[r2SCAN] amorphous 1:1:4 indium-gallium-zinc oxide, Zn atom (bonded to 4 O at 1.89 to 2.05 Å), defect-free, quenched sample 2 (remark: such values missed their lab check; a learned potential made the glass): nuclear quadrupole coupling constant C_Q of ⁶⁷Zn = -22.0 MHz, quadrupole asymmetry parameter η = 0.24
[HSE06 on r2SCAN geometries] amorphous ternary oxide containing indium and zinc in a mole ratio of 1 to 3, Zn atom (bonded to 5 O; 3.64 Å from the defect) at an O vacancy holding one H (charge +1; as H on metal; the missing O was bonded to 1 In and 3 Zn; nearest metals Zn at 1.9 Å, Zn at 2.0 Å, In at 2.3 Å, Zn at 2.4 Å and Zn at 3.1 Å) (remark: such values missed their lab check; a learned potential made the glass): nuclear quadrupole coupling constant C_Q of ⁶⁷Zn = 17.4 MHz
[HSE06 on r2SCAN geometries] amorphous In-Ga-Zn oxide (In:Ga:Zn = 5:1:6), Zn atom (neighbours O at 1.95, 1.96 and 2.06 Å; H at 1.69 Å; nearest metal Zn at 2.74 Å; 1.69 Å from the defect) at an O vacancy holding one H (charge +1; as H on metal; the missing O was bonded to 2 In and 2 Zn; nearest metals Zn at 2.2 Å, In at 2.2 Å, Zn at 2.6 Å, Zn at 2.6 Å and In at 2.7 Å) (remark: such values missed their lab check; a learned potential made the glass; the sign means little, as η is near 1): nuclear quadrupole coupling constant C_Q of ⁶⁷Zn = 13.0 MHz, quadrupole asymmetry parameter η = 0.86
[HSE06 on r2SCAN geometries] amorphous ternary oxide containing indium and zinc in a mole ratio of 1 to 2, Zn atom (bonded to 4 O; 3.91 Å from the defect) at interstitial H (charge -1; as a hydroxyl; nearest metals Zn at 2.3 Å, Zn at 2.4 Å, Zn at 2.5 Å, In at 2.8 Å and Zn at 3.0 Å) (remark: such values missed their lab check; a learned potential made the glass; metals trap two of the electrons, and in HSE06 such forms are almost never as stable as charge +1): nuclear quadrupole coupling constant C_Q of ⁶⁷Zn = 23.7 MHz
[HSE06 on r2SCAN geometries] amorphous Ga-Zn oxide (Ga:Zn = 1:5), Zn atom (bonded to 4 O; 3.66 Å from the defect) at interstitial H (charge -1; as H on metal; nearest metals Ga at 1.6 Å, Zn at 2.0 Å, Zn at 2.8 Å, Zn at 2.9 Å and Zn at 3.1 Å) (remark: such values missed their lab check; a learned potential made the glass; usually not the lowest form at this charge; includes a lasting rearrangement of the glass): nuclear quadrupole coupling constant C_Q of ⁶⁷Zn = -14.6 MHz
[HSE06 on r2SCAN geometries] InGaZnO₄ in the amorphous phase, Zn atom (bonded to 4 O and 1 H; to 5 O without the defect; 1.80 Å from the defect) at an O vacancy holding two H (charge 0; as two H on metals; the missing O was bonded to 2 In, 1 Ga and 1 Zn; nearest metals Ga at 2.1 Å, In at 2.2 Å, Zn at 2.3 Å, In at 2.5 Å and Zn at 3.2 Å) (remark: such values missed their lab check; a learned potential made the glass; the sign means little, as η is near 1): nuclear quadrupole coupling constant C_Q of ⁶⁷Zn = -19.6 MHz
[r2SCAN] amorphous 1:3:6 indium-gallium-zinc oxide, Zn atom (bonded to 4 O; 2.54 Å from the defect) at interstitial H (charge -1; as a hydroxyl; nearest metals Zn at 2.4 Å, Zn at 2.5 Å, Zn at 2.6 Å, Ga at 2.6 Å and Zn at 3.0 Å) (remark: such values missed their lab check; a learned potential made the glass; metals trap two of the electrons, and in HSE06 such forms are almost never as stable as charge +1; includes a lasting rearrangement of the glass): nuclear quadrupole coupling constant C_Q of ⁶⁷Zn = -22.3 MHz, quadrupole asymmetry parameter η = 0.41
[HSE06 on r2SCAN geometries] amorphous 4:1:1 indium-gallium-zinc oxide, Zn atom (bonded to 4 O; 3.83 Å from the defect) at interstitial H (charge +1; as a hydroxyl; nearest metals In at 2.7 Å, In at 2.8 Å, In at 2.9 Å, In at 3.0 Å and In at 3.1 Å) (remark: such values missed their lab check; a learned potential made the glass; includes a lasting rearrangement of the glass): nuclear quadrupole coupling constant C_Q of ⁶⁷Zn = 17.1 MHz
[LAK on r2SCAN geometries] amorphous 2:3:1 indium-gallium-zinc oxide, Zn atom (bonded to 4 O; 3.02 Å from the defect) at interstitial H (charge +1; as a hydroxyl; nearest metals Ga at 2.4 Å, In at 2.6 Å, In at 2.9 Å, Zn at 3.0 Å and Ga at 3.1 Å) (remark: such values missed their lab check; a learned potential made the glass; includes a lasting rearrangement of the glass): nuclear quadrupole coupling constant C_Q of ⁶⁷Zn = -3.9 MHz
[r2SCAN] amorphous 1:3:2 indium-gallium-zinc oxide, Zn atom (bonded to 2 O and 1 H; to 3 O without the defect; 1.51 Å from the defect) at an O vacancy holding one H (charge -1; as H on metal; the missing O was bonded to 1 In, 1 Ga and 1 Zn; nearest metals Zn at 1.5 Å, Ga at 1.6 Å, In at 2.4 Å, Ga at 3.1 Å and Zn at 3.3 Å) (remark: such values missed their lab check; a learned potential made the glass; the structure isn't a minimum in HSE06; metals trap two of the electrons, and in HSE06 such forms are almost never as stable as charge +1; the sign means little, as η is near 1): nuclear quadrupole coupling constant C_Q of ⁶⁷Zn = -16.7 MHz, quadrupole asymmetry parameter η = 0.94
[HSE06 on r2SCAN geometries] amorphous 2:1:2 indium-gallium-zinc oxide, Zn atom (bonded to 4 O; 3.71 Å from the defect) at interstitial H (charge -1; as a hydroxyl; nearest metals Zn at 2.3 Å, Ga at 2.5 Å, Ga at 2.5 Å, Zn at 2.6 Å and Zn at 2.8 Å) (remark: such values missed their lab check; a learned potential made the glass; metals trap two of the electrons, and in HSE06 such forms are almost never as stable as charge +1): nuclear quadrupole coupling constant C_Q of ⁶⁷Zn = 11.2 MHz
[LAK on r2SCAN geometries] amorphous ternary oxide containing gallium and zinc in a mole ratio of 5 to 1, Zn atom (bonded to 4 O; 3.60 Å from the defect) at an O vacancy (charge 0; the missing O was bonded to 3 Ga; nearest metals Ga at 1.5 Å, Ga at 1.9 Å, Ga at 2.5 Å, Ga at 3.1 Å and Ga at 3.5 Å) (remark: such values missed their lab check; a learned potential made the glass): nuclear quadrupole coupling constant C_Q of ⁶⁷Zn = 38.4 MHz
[r2SCAN] amorphous In-Ga-Zn oxide (In:Ga:Zn = 3:2:1), Zn atom (bonded to 5 O; 3.52 Å from the defect) at an O vacancy (charge +2; the missing O was bonded to 3 In and 1 Ga; nearest metals Ga at 2.1 Å, In at 2.3 Å, In at 2.4 Å, In at 2.8 Å and Zn at 2.9 Å) (remark: such values missed their lab check; a learned potential made the glass; includes a lasting rearrangement of the glass): nuclear quadrupole coupling constant C_Q of ⁶⁷Zn = 26.6 MHz, quadrupole asymmetry parameter η = 0.16
[LAK on r2SCAN geometries] amorphous 5:1:3 indium-gallium-zinc oxide, Zn atom (bonded to 4 O; 3.36 Å from the defect) at interstitial H (charge -1; as H on metal; nearest metals In at 1.8 Å, Zn at 1.9 Å, In at 2.3 Å, Ga at 2.5 Å and Zn at 3.4 Å) (remark: such values missed their lab check; a learned potential made the glass; usually not the lowest form at this charge): nuclear quadrupole coupling constant C_Q of ⁶⁷Zn = 14.8 MHz
[LAK on r2SCAN geometries] amorphous 2:1:1 indium-gallium-zinc oxide, Zn atom (bonded to 5 O; to 4 O without the defect; 3.25 Å from the defect) at an O vacancy holding two H (charge +2; as one H on metal and a hydroxyl; the missing O was bonded to 1 In, 1 Ga and 2 Zn; nearest metals In at 1.8 Å, Zn at 2.0 Å, Zn at 2.2 Å, Ga at 2.4 Å and Zn at 3.6 Å) (remark: such values missed their lab check; a learned potential made the glass; the sign means little, as η is near 1): nuclear quadrupole coupling constant C_Q of ⁶⁷Zn = -27.5 MHz
[r2SCAN] amorphous 4:2:3 indium-gallium-zinc oxide, Zn atom (neighbours O at 1.95, 1.99, 2.01 and 2.19 Å; nearest metal Zn at 2.77 Å; 2.56 Å from the defect) at an O vacancy (charge +2; the missing O was bonded to 2 In, 1 Ga and 1 Zn; nearest metals Ga at 2.0 Å, In at 2.1 Å, In at 2.5 Å, Zn at 2.6 Å and Zn at 3.2 Å) (remark: such values missed their lab check; a learned potential made the glass): nuclear quadrupole coupling constant C_Q of ⁶⁷Zn = 32.6 MHz, quadrupole asymmetry parameter η = 0.53
[r2SCAN] amorphous ternary oxide containing gallium and zinc in a mole ratio of 2 to 1, Zn atom (bonded to 4 O at 1.91 to 2.04 Å), defect-free, quenched sample 2 (remark: such values missed their lab check; a learned potential made the glass): nuclear quadrupole coupling constant C_Q of ⁶⁷Zn = 24.7 MHz, quadrupole asymmetry parameter η = 0.20
[LAK on r2SCAN geometries] amorphous 2:2:1 indium-gallium-zinc oxide, Zn atom (bonded to 4 O; 2.84 Å from the defect) at interstitial H (charge +1; as a hydroxyl; nearest metals Ga at 2.5 Å, In at 2.7 Å, Ga at 2.8 Å, Zn at 2.8 Å and In at 2.9 Å) (remark: such values missed their lab check; a learned potential made the glass): nuclear quadrupole coupling constant C_Q of ⁶⁷Zn = 13.8 MHz
[r2SCAN with semicore states] amorphous In-Ga-Zn oxide (In:Ga:Zn = 3:1:1), Zn atom (bonded to 4 O at 1.92 to 2.01 Å), defect-free, quenched sample 4 (remark: such values missed their lab check; a learned potential made the glass): nuclear quadrupole coupling constant C_Q of ⁶⁷Zn = -18.7 MHz
[r2SCAN] amorphous 1:1:2 indium-gallium-zinc oxide, Zn atom (bonded to 4 O; 2.90 Å from the defect) at an O vacancy holding one H (charge +1; as H on metal; the missing O was bonded to 1 In and 2 Zn; nearest metals Zn at 1.8 Å, In at 2.0 Å, Zn at 2.8 Å, Zn at 2.9 Å and Zn at 3.0 Å) (remark: such values missed their lab check; a learned potential made the glass): nuclear quadrupole coupling constant C_Q of ⁶⁷Zn = 27.7 MHz, quadrupole asymmetry parameter η = 0.23
[LAK on r2SCAN geometries] amorphous ternary oxide containing indium and zinc in a mole ratio of 1 to 5, Zn atom (bonded to 4 O; 3.60 Å from the defect) at an O vacancy holding one H (charge -1; as H on metal; the missing O was bonded to 4 Zn; nearest metals Zn at 1.8 Å, Zn at 1.9 Å, Zn at 2.2 Å, Zn at 2.8 Å and Zn at 3.4 Å) (remark: such values missed their lab check; a learned potential made the glass; it may ionize in a larger cell; metals trap two of the electrons, and in HSE06 such forms are almost never as stable as charge +1): nuclear quadrupole coupling constant C_Q of ⁶⁷Zn = 22.0 MHz
[HSE06 on r2SCAN geometries] amorphous ternary oxide containing indium and zinc in a mole ratio of 5 to 1, Zn atom (bonded to 4 O at 1.86 to 2.05 Å), defect-free, quenched sample 2 (remark: such values missed their lab check; a learned potential made the glass): nuclear quadrupole coupling constant C_Q of ⁶⁷Zn = 29.4 MHz
[HSE06 on r2SCAN geometries] amorphous In-Zn oxide (In:Zn = 1:1), Zn atom (bonded to 3 O; to 4 O without the defect; 2.52 Å from the defect) at interstitial H (charge -1; as a hydroxyl; nearest metals Zn at 2.5 Å, Zn at 2.5 Å, Zn at 2.6 Å, In at 2.6 Å and In at 2.6 Å) (remark: such values missed their lab check; a learned potential made the glass; metals trap two of the electrons, and in HSE06 such forms are almost never as stable as charge +1): nuclear quadrupole coupling constant C_Q of ⁶⁷Zn = 46.8 MHz
[LAK on r2SCAN geometries] amorphous 1:2:1 indium-gallium-zinc oxide, Zn atom (bonded to 4 O; 3.03 Å from the defect) at an O vacancy holding one H (charge +1; as H on metal; the missing O was bonded to 3 In and 1 Ga; nearest metals In at 1.9 Å, In at 2.5 Å, In at 2.6 Å, Ga at 2.7 Å and Zn at 3.0 Å) (remark: such values missed their lab check; a learned potential made the glass; includes a lasting rearrangement of the glass): nuclear quadrupole coupling constant C_Q of ⁶⁷Zn = 15.3 MHz